DFT results

r²SCAN gives a self-trapped hole in Sr2DyNbO6 (P21/c) a trapping energy of 0.72 eV, an Et − Ev of 1.89 eV, a lattice distortion energy of 1.17 eV and a migration barrier of 0.33 eV. r²SCAN gives an electron trapped by its own lattice distortion in ScGeSbO6 (P42nm) (remark: no self-trapped carrier was found) a trapping energy of 0.00 eV. r²SCAN gives a self-trapped hole in Ga(IO3)3 (P63) a trapping energy of 0.68 eV, an Et − Ev of 2.04 eV, a lattice distortion energy of 1.36 eV and a migration barrier of 0.31 eV. r2SCAN+rVV10 gives an electron trapped by its own lattice distortion in 2H-WSe2 (remark: no self-trapped carrier was found) a trapping energy of 0.00 eV.